Computed values

Task: estimate the r2SCAN meta-GGA result for Rb2Sb2TeSe3 (space group P1).
Answer: compression modulus 12 GPa

Q: What does HSE06 hybrid DFT give for Y2Pd3ZnSi4 (space group P-4m2)?
A: The compression modulus is 131 GPa.

Q: What does r2SCAN meta-GGA give for TaNbNiAl (space group F-43m) (constrained to the TaMoNiAl lattice)?
A: The compression modulus is 199 GPa.

Task: estimate the HSE06 hybrid DFT result for L12-ordered Au3Cu.
Answer: compression modulus 142 GPa